Simulation summary

Compound, Space group, Method, Minimum nearest-neighbour distance for Cu [Å]
ZrCu, Cm, PBEsol, 2.516